DFT results

Q: What does r²SCAN give for CuAu-ordered Ga0.5Al0.5N?
A: The mean Bader effective charge QB of Ga is 1.63 e, the mean Bader effective charge QB of Al is 2.48 e and the mean Bader effective charge QB of N is -2.05 e.

Task: estimate the r²SCAN result for IrRuBaP2 [I-4m2].
Answer: hyperbolic bandwidth 0.00 eV and mean imaginary part of the interband dielectric function from 800 to 2500 nm 7.4

Task: estimate the r²SCAN result for Sr3Rh4Pb13 [Pm-3n].
Answer: formation enthalpy -0.38 eV/atom

Task: estimate the r²SCAN result for Ga4Ir3MgCa2 [P-4m2].
Answer: absorption cross section per unit volume of a small sphere in water from 400 to 700 nm 20 μm²/μm³ and absorption cross section per unit volume of a small sphere in water from 700 to 1350 nm 4.6 μm²/μm³

Task: estimate the r²SCAN result for PtK6F12 [R-3].
Answer: nearest-neighbour Pt–F distance 1.95 Å, dNN(F–F) 2.35 Å and nearest-neighbour K–F distance 2.57 Å

Task: estimate the r²SCAN+rVV10 result for NpAuAg2Cl8 [P-1].
Answer: electron effective mass along [01−1] 3.8 m0

Task: estimate the r²SCAN+rVV10 result for Np2Tl3RbSe6 [C2/m].
Answer: average Bader volume of Rb 27.0 Å3, average Bader volume of Tl 32.6 Å3, average Bader volume of Np 21.0 Å3 and average Bader volume of Se 34.4 Å3

Q: What does r²SCAN give for V3Nb3Sb2 [Pmm2]?
A: The Sb 5p electron count per atom (filled states) is 3.5 and the occupied Sb 5p band centre relative to EF is -4.31 eV.

Q: What does r²SCAN give for Rb2LiNdB2O6 [Pbcm]?
A: The mh* (∥ a) is 3.3 m0, the mh* along b is 10 m0 and the c-axis hole effective mass is 24 m0.

Q: What does HSE06 give for Ta2MnTe6 [C2/m]?
A: The calculated bandgap energy is 0.00 eV.

Q: What does r²SCAN give for Pd3LaAs2 [C2/m]?
A: The ρλ product along the least favorable axis is 51.1 ×10⁻¹⁶ Ω m².

Task: estimate the r²SCAN result for Be2MgN2 [P-3m1].
Answer: average electron effective mass 0.61 m0

Task: estimate the r²SCAN result for Ag4As [I4/m].
Answer: mean Bader effective charge QB of Ag 0.08 e and mean Bader effective charge QB of As -0.31 e

Task: estimate the r²SCAN result for MoPaSc2O8 [Cmmm].
Answer: energy above the convex hull 72 meV per atom, atomization energy per atom 6.87 eV/atom, mass density 5.98 g/cm3 and DFT+SOC formation energy -3.316 eV/atom

Q: What does r²SCAN+U+rVV10 give for MnLiCsI4 [P2_1/m]?
A: The average Bader volume of Cs is 41.3 Å3, the average Bader volume of Li is 4.4 Å3, the average Bader volume of Mn is 16.0 Å3 and the average Bader volume of I is 53.9 Å3.

Task: estimate the r²SCAN result for Pd4TiSr2Sb3 [P-4m2].
Answer: Ti 3d electron count per atom (filled states) 2.8, occupied Ti 3d band centre relative to EF -1.74 eV, Pd 4d electron count per atom (filled states) 9.4, occupied Pd 4d band centre relative to EF -3.47 eV, Sb 5s electron count per atom (filled states) 1.6 and occupied Sb 5s band centre relative to EF -9.97 eV

Q: What does r²SCAN+U give for FeSO3 (iron(II) sulfite) [R-3]?
A: The elastic constant C11 is 119 GPa, the elastic constant C12 is 55.8 GPa, the elastic constant C13 is 57.8 GPa, the elastic constant C33 is 108 GPa, the elastic constant C44 is 35.4 GPa and the elastic constant C14 is -11.1 GPa.

Task: estimate the r²SCAN result for Sc4RuInGa2 [R-3m].
Answer: 450 nm reflectance 52 %, 550 nm reflectance 47 %, 633 nm reflectance 47 % and 650 nm reflectance 49 %

Q: What does r²SCAN give for Pt6AuZn [P4/mmm]?
A: The mean imaginary part of the interband dielectric function from 800 to 2500 nm is 57.

Task: estimate the r²SCAN+rVV10 result for PbBa4Br10 [Immm].
Answer: cell volume per atom 36.5 Å³ per atom

Q: What does r²SCAN+rVV10 give for Bi2GaKRb2 [Ibam]?
A: The mean Bader effective charge QB of Rb is 0.73 e, the mean Bader effective charge QB of K is 0.70 e, the mean Bader effective charge QB of Ga is 0.17 e and the mean Bader effective charge QB of Bi is -1.16 e.

Q: What does r²SCAN+U give for RhCo3Ca6O12 [P-1]?
A: The total magnetic moment per atom is 0.18 μ_B/atom.

Task: estimate the r²SCAN shifted to the HSE06 gap result for ordered In0.25Al0.75P [P-43m].
Answer: static index of refraction (electronic only) 2.77, ion-clamped dielectric constant 7.68, n at 589 nm 2.99, direct-transition absorption onset at α = 1 × 10⁴ cm⁻¹ 2.61 eV, calculated absorption threshold measured from the band-gap energy 0.21 eV and direct-transition absorption onset at α = 10 × 10⁴ cm⁻¹ 3.75 eV

Q: What does r²SCAN give for GaNiCoTi [F-43m]?
A: The nearest-neighbour Co–Ga distance is 2.53 Å, the nearest-neighbour Ti–Co distance is 2.53 Å and the nearest-neighbour Ti–Ni distance is 2.53 Å.